Calculated properties

PBEsol run on orthorhombic SrTiO3 (Amm2, No. 38) finished: maximum distance from Ti to its first-shell neighbors = 1.995 Å
PBE run on orthorhombic TaTi3Si4 (Pmmm, No. 47), +0.5% biaxial strain parallel to (100) finished: maximum distance from Ti to its first-shell neighbors = 2.940 Å, lattice strain perpendicular to the (100) planes = -0.454 %
PBE run on orthorhombic Hf2TiWSi8 (C222, No. 21) finished: maximum distance from Ti to its first-shell neighbors = 2.885 Å
PBE run on orthorhombic W2TiVO8 (Pmmm, No. 47) (remark: doubtful) finished: maximum distance from Ti to its first-shell neighbors = 2.002 Å
PBEsol run on monoclinic HfTi3O8 (C2/m, No. 12), +1.5% biaxial strain parallel to (100) finished: maximum distance from Ti to its first-shell neighbors = 2.010 Å, lattice strain perpendicular to the (100) planes = -1.905 %
PBEsol run on orthorhombic WTiO4 (Cmmm, No. 65), under 2.5 GPa pressure finished: maximum distance from Ti to its first-shell neighbors = 1.984 Å, volumetric change = -0.951 %
PBE+D3(BJ) run on monoclinic TiReS2Se2 (Pm, No. 6), -1% biaxial strain parallel to (001) finished: maximum distance from Ti to its first-shell neighbors = 2.559 Å, lattice strain perpendicular to the (001) planes = 0.681 %
r2SCAN run on orthorhombic Ti2MoN3 (Immm, No. 71) finished: maximum distance from Ti to its first-shell neighbors = 2.140 Å
PBEsol run on KLaTi2O6 (Amm2), +1% uniaxial strain along [100] finished: maximum distance from Ti to its first-shell neighbors = 2.025 Å, average lateral strain = -0.291 %
r2SCAN run on ZrTi3Ge4Si4 (C2), +0.5% uniaxial strain along [001] finished: maximum distance from Ti to its first-shell neighbors = 3.338 Å, average lateral strain = -0.107 %
PBEsol run on monoclinic HfTi2NiSi4 (Pm, No. 6), -1% biaxial strain parallel to (010) finished: maximum distance from Ti to its first-shell neighbors = 2.955 Å, lattice strain perpendicular to the (010) planes = 0.979 %
PBE+D3(BJ) run on monoclinic Hf3TiTe8 (P2/m, No. 10), +1.5% biaxial strain parallel to (001) finished: maximum distance from Ti to its first-shell neighbors = 2.798 Å, lattice strain perpendicular to the (001) planes = -0.680 %
r2SCAN run on orthorhombic Ba3Ti2ZrO9 (Cmmm, No. 65) finished: maximum distance from Ti to its first-shell neighbors = 2.045 Å
PBE run on ZrTiNbN3 (Imm2), -0.75% uniaxial strain along [100] finished: maximum distance from Ti to its first-shell neighbors = 2.218 Å, average lateral strain = 0.197 %
PBEsol run on orthorhombic TiWSi4 (Amm2, No. 38), under uniaxial strain of +1% in the [100] direction finished: maximum distance from Ti to its first-shell neighbors = 2.676 Å, average lateral strain = -0.346 %
PBEsol run on monoclinic Ti2Nb2MoN5 (Cm, No. 8), +2.4% biaxial strain parallel to (001) finished: maximum distance from Ti to its first-shell neighbors = 2.191 Å, lattice strain perpendicular to the (001) planes = -1.794 %